Simulation summary

With HSE06 on r²SCAN geometries, we obtain for an O atom (neighbours Ga at 1.87 Å (which has 4 O), Zn at 2.07 Å (3 O), Zn at 2.09 Å (4 O), Zn at 2.14 Å (5 O); 3.24 Å from the defect) at interstitial H (charge -1; as H on metal; nearest metals Zn at 1.7 Å, In at 1.8 Å, Zn at 2.9 Å, Ga at 3.2 Å and In at 3.4 Å) in melt-quenched amorphous InGaZnO₄ (quench rate 270 K/ps) (remark: such values missed their lab check; a learned potential made the glass; usually not the lowest form at this charge; includes a lasting rearrangement of the glass) an electric quadrupole coupling constant C_Q of the O-17 nucleus of 3.96 MHz and a quadrupole asymmetry parameter η of 0.17.
Calculations on the etch step (*O)SiF3 + MeOH(g) → *OH + SiF3(OCH3)(g) (MeOH breaking the last Si-O back bond; once the site has reacted with 1 HF) on OH-terminated α-quartz SiO₂(0001) (geminal silanols, 9.7 OH/nm²) (1.44 nm² cell) with transition-state theory on rev-vdW-DF2//r²SCAN+rVV10 (remark: r2SCAN+rVV10 missed its lab check on barriers) yield a base-10 logarithm of the reaction rate in s⁻¹ per unoccupied site, starting from the gaseous reactant at 1 Torr and 25 °C of -8.8, a base-10 logarithm of the reaction rate in s⁻¹ per unoccupied site, starting from the gaseous reactant at 1 Torr and 250 °C of -4.8, a base-10 logarithm of the reaction rate in s⁻¹ per unoccupied site, starting from the gaseous reactant at 1 Torr and 600 °C of -2.5, a log10 of the rate constant in s⁻¹ for reaction from the adsorbed state at 25 °C of -4.5, a log10 of the rate constant in s⁻¹ for reaction from the adsorbed state at 250 °C of 3.3 and a log10 of the rate constant in s⁻¹ for reaction from the adsorbed state at 600 °C of 7.5.